Simulation summary

According to DFT-PBEsol, HfIrCoIn [F-43m, no. 216] has a net spin moment of 0.25 Bohr magnetons per atom.
According to HISS, a (100) film of HfZrTa2Si2 (about 8 Å thick, with Mo for the outermost Ta) has a net spin moment of 0.18 Bohr magnetons per atom.
At the DFT-PBEsol level, ZrCr5MoP4 [Amm2, no. 38] shows a net spin moment of 0.15 Bohr magnetons per atom.
At the BEEF-vdW level, FePtPdNi(100) surface [I-4m2, no. 119] (5.7 Å thick film) shows a net spin moment of 1.18 Bohr magnetons per atom.
According to DFT (LDA), CrPO5 [P4/n, no. 85] has a net spin moment of 0.14 Bohr magnetons per atom.
According to WC, Mn2NiAl3 [P4/mmm, no. 123] has a net spin moment of 0.80 Bohr magnetons per atom.
According to DFT-r2SCAN, Fe3Ge(110) surface [Fm-3m, no. 225] (4.0 Å thick film) has a net spin moment of 2.18 Bohr magnetons per atom.
At the HSE12 level, PdNiF6(10-10) surface [R-3, no. 148] (4.3 Å thick film) shows a net spin moment of 0.42 Bohr magnetons per atom.
According to DFT-r2SCAN, UAsS(100) surface [P4/nmm, no. 129] (7.6 Å thick film) has a net spin moment of 0.77 Bohr magnetons per atom.
At the DFT-PBEsol level, the (11-20) surface of NiPtO3 [R-3] (7.7 Å film) (remark: not the ground state) shows a net spin moment of 0.27 Bohr magnetons per atom.
According to DFT-r2SCAN, Fe8Co2Si [C2/m] has a net spin moment of 2.21 Bohr magnetons per atom.
According to DFT-HSE06, VMoF6 [P4/mmm, no. 123] has a net spin moment of 0.62 Bohr magnetons per atom.
At the DFT-PBEsol level, the (010) surface of FeSb2 [Pnnm] (6.4 Å film) shows a net spin moment of 0.48 Bohr magnetons per atom.
At the HSEsol level, Mg2CoBr6 [P-31m, no. 162] shows a net spin moment of 0.33 Bohr magnetons per atom.
According to DFT-r2SCAN, the (110) surface of CrMn2Co [P4/mmm] (8.1 Å film) (remark: doubtful) has a net spin moment of 1.28 Bohr magnetons per atom.
At the BEEF-vdW level, PrRu2P2 [I4/mmm, no. 139] shows a net spin moment of 0.44 Bohr magnetons per atom.
At the DFT-PBEsol level, TiCrIrZn(110) surface [F-43m, no. 216] (6.4 Å thick film) shows a net spin moment of 0.69 Bohr magnetons per atom.
At the DFT-PBEsol level, Ir3CoSi2(110) surface [Pmc2_1, no. 26] (6.9 Å thick film) shows a net spin moment of 0.22 Bohr magnetons per atom.
At the DFT-HSE06 level, Ru3Ir2Co [P-3m1, no. 164] shows a net spin moment of 0.55 Bohr magnetons per atom.
At the DFT-HSE06 level, FePdNi [I4mm, no. 107] shows a net spin moment of 1.43 Bohr magnetons per atom.
At the HISS level, Rh4CoAl5 [P4/mmm, no. 123] shows a net spin moment of 0.11 Bohr magnetons per atom.
At the DFT-r2SCAN level, rock-salt CoO [Fm-3m] shows a net spin moment of 1.50 Bohr magnetons per atom.
According to DFT-PBEsol, Mn2Rh3Si(010) surface [Cmmm, no. 65] (18.9 Å thick film) has a net spin moment of 1.46 Bohr magnetons per atom.
At the DFT-r2SCAN level, FePtCuNi2 [Pm, no. 6] shows a net spin moment of 0.90 Bohr magnetons per atom.
At the DFT-PBEsol level, tetragonal MoO2(101) surface (5.2 Å thick film) shows a net spin moment of 0.00 Bohr magnetons per atom.
According to PBEsol+SOC, Y6FeSn2 [P-62m, no. 189] has a net spin moment of 0.04 Bohr magnetons per atom.
According to DFT-r2SCAN, an atomically thin sheet of V3CrSe8 [R-3m, no. 166] (1-layer slab) has a net spin moment of 0.45 Bohr magnetons per atom.
At the DFT-HSE06 level, a (111) slab of K2VBr6 (slab thickness of about 12 Å, indexed in the ordered cell, K atoms nearest the surface replaced with Ag) shows a net spin moment of 0.11 Bohr magnetons per atom.
At the DFT-PBEsol level, a (0001) film of Ru2Co5 (about 14 Å thick ({111} on the underlying cubic axes)) shows a net spin moment of 1.10 Bohr magnetons per atom.
At the DFT-PBEsol level, NaCuF3(001) surface [Pnma, no. 62] (8.1 Å thick film) (remark: doubtful: the cell isn't fully relaxed) shows a net spin moment of 0.07 Bohr magnetons per atom.
At the DFT (LDA) level, MgMnSi(100) surface [P4/nmm, no. 129] (5.7 Å thick film) shows a net spin moment of 0.79 Bohr magnetons per atom.
At the HSEsol level, TaCo8 [I4/mmm, no. 139] shows a net spin moment of 1.46 Bohr magnetons per atom.